Relaxed structures from a DFT study of Al(CH2CHCH2) adsorbed on Al-terminated Ni2Al3(10-11)

They can include metastable forms and reference structures, such as a clean host or a free molecule. Learned potentials proposed many of the starting structures, and made any amorphous part.

A slab (Al61C3H5Ni30), relaxed in rev-vdW-DF2 with the first 50 atoms held:
99
Lattice="11.7163 0 0 -5.5533 10.3166 0 0 0 25" pbc="T T F"
Al 5.361 1.13 6
Al 1.908 3.193 6
Al -1.546 5.256 6
Al 6.716 7.32 6
Al 3.262 9.383 6
Al 2.685 0.572 6.107
Al 8.154 1.882 6.054
Al -0.769 2.635 6.107
Al 4.7 3.946 6.054
Al 7.493 4.698 6.107
Al 1.246 6.009 6.054
Al 4.039 6.762 6.107
Al -2.208 8.072 6.054
Al 0.585 8.825 6.107
Al 6.055 10.136 6.054
Ni 9.837 0.777 7.418
Ni 6.383 2.841 7.418
Ni 2.929 4.904 7.418
Ni -0.524 6.967 7.418
Ni -3.978 9.031 7.418
Ni 7.162 0.221 7.528
Ni 3.708 2.284 7.528
Ni 0.254 4.348 7.528
Ni -3.2 6.411 7.528
Ni 5.063 8.474 7.528
Al 2.598 0.427 8.839
Al -0.856 2.49 8.839
Al 7.407 4.553 8.839
Al 3.953 6.617 8.839
Al 0.499 8.68 8.839
Al 5.391 1.179 8.892
Al 8.184 1.932 8.946
Al 1.937 3.243 8.892
Al 4.73 3.995 8.946
Al -1.517 5.306 8.892
Al 1.276 6.059 8.946
Al 6.746 7.369 8.892
Al -2.178 8.122 8.946
Al 3.292 9.433 8.892
Al 6.085 10.185 8.946
Ni 7.074 0.074 10.257
Ni 3.62 2.138 10.257
Ni 0.166 4.201 10.257
Ni -3.287 6.264 10.257
Ni 4.975 8.328 10.257
Ni 0.945 1.582 10.366
Ni 9.207 3.645 10.366
Ni 5.753 5.708 10.366
Ni 2.299 7.771 10.366
Ni -1.155 9.835 10.366
Al 8.114 1.8 11.647
Al 1.207 5.927 11.634
Al -2.264 7.998 11.635
Al 2.625 0.46 11.725
Al -0.855 2.5 11.7
Al 1.955 3.304 11.733
Al 4.639 3.832 11.711
Al 7.405 4.545 11.685
Al 0.501 8.685 11.692
Al 5.982 10.026 11.712
Al 5.438 1.216 11.759
Al -1.495 5.348 11.775
Al 3.983 6.678 11.763
Al 6.784 7.397 11.778
Al 3.295 9.478 11.811
Ni 0.865 1.432 13.141
Ni 5.641 5.538 13.128
Ni 9.103 3.462 13.213
Ni 3.014 4.962 13.228
Ni 2.176 7.586 13.178
Ni -3.947 9.134 13.226
Ni -1.26 9.653 13.195
Ni 9.911 0.869 13.267
Ni 6.42 2.943 13.293
Ni -0.478 7.06 13.272
Al 5.23 1.216 14.431
Al 7.954 1.548 14.394
Al 2.065 3.122 14.402
Al 7.54 4.849 14.384
Al 1.101 5.688 14.371
Al -2.426 7.785 14.39
Al 0.68 8.982 14.403
Al 2.673 0.535 14.539
Al -0.675 2.724 14.45
Al -1.544 5.246 14.476
Al 6.599 7.384 14.459
Al 3.347 9.326 14.533
Al 3.949 6.669 14.659
Al 6.06 10.151 14.722
Al 4.707 3.925 14.785
Al 5.058 8.43 16.396
C 4.783 4.74 16.652
C 3.992 6.05 16.691
H 5.852 4.957 16.847
H 2.911 5.837 16.811
H 4.458 4.048 17.45
C 4.446 7.086 17.734
H 5.237 6.707 18.396
H 3.62 7.47 18.35

A slab (Al61C3H5Ni30), relaxed in rev-vdW-DF2 with the first 50 atoms held:
99
Lattice="11.7163 0 0 -5.5533 10.3166 0 0 0 25" pbc="T T F"
Al 5.361 1.13 6
Al 1.908 3.193 6
Al -1.546 5.256 6
Al 6.716 7.32 6
Al 3.262 9.383 6
Al 2.685 0.572 6.107
Al 8.154 1.882 6.054
Al -0.769 2.635 6.107
Al 4.7 3.946 6.054
Al 7.493 4.698 6.107
Al 1.246 6.009 6.054
Al 4.039 6.762 6.107
Al -2.208 8.072 6.054
Al 0.585 8.825 6.107
Al 6.055 10.136 6.054
Ni 9.837 0.777 7.418
Ni 6.383 2.841 7.418
Ni 2.929 4.904 7.418
Ni -0.524 6.967 7.418
Ni -3.978 9.031 7.418
Ni 7.162 0.221 7.528
Ni 3.708 2.284 7.528
Ni 0.254 4.348 7.528
Ni -3.2 6.411 7.528
Ni 5.063 8.474 7.528
Al 2.598 0.427 8.839
Al -0.856 2.49 8.839
Al 7.407 4.553 8.839
Al 3.953 6.617 8.839
Al 0.499 8.68 8.839
Al 5.391 1.179 8.892
Al 8.184 1.932 8.946
Al 1.937 3.243 8.892
Al 4.73 3.995 8.946
Al -1.517 5.306 8.892
Al 1.276 6.059 8.946
Al 6.746 7.369 8.892
Al -2.178 8.122 8.946
Al 3.292 9.433 8.892
Al 6.085 10.185 8.946
Ni 7.074 0.074 10.257
Ni 3.62 2.138 10.257
Ni 0.166 4.201 10.257
Ni -3.287 6.264 10.257
Ni 4.975 8.328 10.257
Ni 0.945 1.582 10.366
Ni 9.207 3.645 10.366
Ni 5.753 5.708 10.366
Ni 2.299 7.771 10.366
Ni -1.155 9.835 10.366
Al 8.115 1.796 11.631
Al 4.644 3.868 11.62
Al 1.194 5.931 11.623
Al -2.259 7.994 11.65
Al 2.62 0.435 11.719
Al 5.407 1.237 11.743
Al -0.841 2.509 11.705
Al 7.423 4.584 11.694
Al 3.98 6.671 11.746
Al 5.995 10.031 11.704
Al 1.955 3.275 11.765
Al -1.492 5.351 11.755
Al 6.774 7.408 11.779
Al 0.523 8.738 11.767
Al 3.317 9.469 11.796
Ni 9.907 0.865 13.24
Ni 0.857 1.406 13.192
Ni 6.444 2.938 13.207
Ni 9.096 3.48 13.175
Ni 2.977 4.95 13.238
Ni 5.629 5.521 13.159
Ni -0.491 7.042 13.244
Ni 2.179 7.597 13.151
Ni -3.954 9.121 13.262
Ni -1.24 9.628 13.251
Al 5.446 1.07 14.42
Al 8.019 1.634 14.387
Al 4.546 3.627 14.386
Al 7.5 4.765 14.448
Al -1.573 5.248 14.446
Al 1.092 5.74 14.377
Al -2.395 7.811 14.425
Al 2.754 0.629 14.477
Al -0.753 2.686 14.467
Al 1.895 3.165 14.473
Al 3.988 6.698 14.535
Al 6.67 7.305 14.507
Al 3.236 9.376 14.536
Al 5.977 10.045 14.631
Al 0.576 8.714 14.679
Al 4.901 8.395 16.359
C 1.34 8.597 16.572
C 2.704 9.272 16.725
H 8.159 0.052 16.791
H 1.459 7.508 16.75
H 0.647 8.964 17.354
C 3.623 8.757 17.823
H 3.249 7.861 18.333
H 3.943 9.516 18.546

A slab (Al61C3H5Ni30), relaxed in rev-vdW-DF2 with the first 50 atoms held:
99
Lattice="11.7163 0 0 -5.5533 10.3166 0 0 0 25" pbc="T T F"
Al 5.361 1.13 6
Al 1.908 3.193 6
Al -1.546 5.256 6
Al 6.716 7.32 6
Al 3.262 9.383 6
Al 2.685 0.572 6.107
Al 8.154 1.882 6.054
Al -0.769 2.635 6.107
Al 4.7 3.946 6.054
Al 7.493 4.698 6.107
Al 1.246 6.009 6.054
Al 4.039 6.762 6.107
Al -2.208 8.072 6.054
Al 0.585 8.825 6.107
Al 6.055 10.136 6.054
Ni 9.837 0.777 7.418
Ni 6.383 2.841 7.418
Ni 2.929 4.904 7.418
Ni -0.524 6.967 7.418
Ni -3.978 9.031 7.418
Ni 7.162 0.221 7.528
Ni 3.708 2.284 7.528
Ni 0.254 4.348 7.528
Ni -3.2 6.411 7.528
Ni 5.063 8.474 7.528
Al 2.598 0.427 8.839
Al -0.856 2.49 8.839
Al 7.407 4.553 8.839
Al 3.953 6.617 8.839
Al 0.499 8.68 8.839
Al 5.391 1.179 8.892
Al 8.184 1.932 8.946
Al 1.937 3.243 8.892
Al 4.73 3.995 8.946
Al -1.517 5.306 8.892
Al 1.276 6.059 8.946
Al 6.746 7.369 8.892
Al -2.178 8.122 8.946
Al 3.292 9.433 8.892
Al 6.085 10.185 8.946
Ni 7.074 0.074 10.257
Ni 3.62 2.138 10.257
Ni 0.166 4.201 10.257
Ni -3.287 6.264 10.257
Ni 4.975 8.328 10.257
Ni 0.945 1.582 10.366
Ni 9.207 3.645 10.366
Ni 5.753 5.708 10.366
Ni 2.299 7.771 10.366
Ni -1.155 9.835 10.366
Al 8.106 1.797 11.636
Al 4.645 3.865 11.632
Al -2.25 7.983 11.633
Al 5.998 10.049 11.637
Al 2.606 0.442 11.702
Al 7.417 4.569 11.708
Al 1.186 5.914 11.658
Al 3.972 6.643 11.706
Al 0.512 8.705 11.706
Al 5.413 1.222 11.763
Al -0.822 2.548 11.769
Al 1.962 3.273 11.795
Al -1.502 5.337 11.817
Al 6.774 7.407 11.763
Al 3.308 9.469 11.761
Ni 9.868 0.83 13.248
Ni 0.823 1.39 13.164
Ni 9.102 3.447 13.183
Ni 2.986 4.999 13.202
Ni 5.654 5.521 13.189
Ni -0.47 7.067 13.22
Ni 2.192 7.584 13.198
Ni -1.275 9.664 13.182
Ni 6.413 2.924 13.26
Ni -3.924 9.097 13.258
Al 7.973 1.604 14.411
Al 4.503 3.688 14.406
Al -2.348 7.789 14.409
Al 5.909 9.868 14.426
Al 2.692 0.639 14.458
Al 5.324 1.119 14.461
Al 1.859 3.184 14.527
Al 7.54 4.738 14.466
Al 1.131 5.812 14.477
Al 4.057 6.769 14.489
Al 6.703 7.291 14.459
Al 0.608 8.886 14.463
Al 3.257 9.341 14.46
Al -0.845 2.497 14.641
Al -1.551 5.229 14.586
Al 0.132 4.147 16.322
H 3.425 7.136 17.33
C 2.962 6.168 17.533
H 1.023 6.971 17.607
H 3.63 5.313 17.67
C 1.628 6.061 17.727
C 0.877 4.834 18.073
H 1.52 4.052 18.503
H 0.042 5.039 18.758

A slab (Al61C3H5Ni30), relaxed in rev-vdW-DF2 with the first 50 atoms held:
99
Lattice="11.7163 0 0 -5.5533 10.3166 0 0 0 25" pbc="T T F"
Al 5.361 1.13 6
Al 1.908 3.193 6
Al -1.546 5.256 6
Al 6.716 7.32 6
Al 3.262 9.383 6
Al 2.685 0.572 6.107
Al 8.154 1.882 6.054
Al -0.769 2.635 6.107
Al 4.7 3.946 6.054
Al 7.493 4.698 6.107
Al 1.246 6.009 6.054
Al 4.039 6.762 6.107
Al -2.208 8.072 6.054
Al 0.585 8.825 6.107
Al 6.055 10.136 6.054
Ni 9.837 0.777 7.418
Ni 6.383 2.841 7.418
Ni 2.929 4.904 7.418
Ni -0.524 6.967 7.418
Ni -3.978 9.031 7.418
Ni 7.162 0.221 7.528
Ni 3.708 2.284 7.528
Ni 0.254 4.348 7.528
Ni -3.2 6.411 7.528
Ni 5.063 8.474 7.528
Al 2.598 0.427 8.839
Al -0.856 2.49 8.839
Al 7.407 4.553 8.839
Al 3.953 6.617 8.839
Al 0.499 8.68 8.839
Al 5.391 1.179 8.892
Al 8.184 1.932 8.946
Al 1.937 3.243 8.892
Al 4.73 3.995 8.946
Al -1.517 5.306 8.892
Al 1.276 6.059 8.946
Al 6.746 7.369 8.892
Al -2.178 8.122 8.946
Al 3.292 9.433 8.892
Al 6.085 10.185 8.946
Ni 7.074 0.074 10.257
Ni 3.62 2.138 10.257
Ni 0.166 4.201 10.257
Ni -3.287 6.264 10.257
Ni 4.975 8.328 10.257
Ni 0.945 1.582 10.366
Ni 9.207 3.645 10.366
Ni 5.753 5.708 10.366
Ni 2.299 7.771 10.366
Ni -1.155 9.835 10.366
Al 8.107 1.79 11.623
Al 4.642 3.869 11.64
Al -2.244 7.986 11.642
Al 6.001 10.055 11.632
Al 2.604 0.451 11.709
Al 7.42 4.567 11.696
Al 1.182 5.896 11.701
Al 3.962 6.623 11.69
Al 0.5 8.688 11.698
Al 5.418 1.22 11.765
Al -0.822 2.551 11.769
Al 1.972 3.278 11.801
Al -1.507 5.352 11.799
Al 6.772 7.414 11.768
Al 3.306 9.454 11.752
Ni 9.851 0.798 13.2
Ni 0.809 1.41 13.192
Ni 9.096 3.437 13.158
Ni 5.687 5.532 13.172
Ni 2.192 7.583 13.177
Ni -1.282 9.681 13.18
Ni 6.414 2.939 13.254
Ni 2.974 5.025 13.257
Ni -0.422 7.039 13.279
Ni -3.902 9.102 13.269
Al 7.953 1.592 14.388
Al 4.522 3.726 14.409
Al 7.594 4.754 14.449
Al 4.129 6.841 14.416
Al -2.321 7.756 14.399
Al 0.608 8.932 14.423
Al 5.893 9.829 14.399
Al 2.682 0.661 14.469
Al 5.297 1.155 14.462
Al 1.846 3.238 14.533
Al -1.433 5.154 14.511
Al 6.76 7.281 14.472
Al 3.239 9.35 14.457
Al -0.958 2.384 14.659
Al 1.225 5.928 14.76
Al 0.067 3.87 16.339
H 1.734 7.656 16.739
C 1.675 6.572 16.874
H 2.638 6.087 17.079
C 0.546 6.071 17.543
H -0.37 6.675 17.5
C 0.444 4.783 18.154
H 1.371 4.346 18.541
H -0.429 4.618 18.793
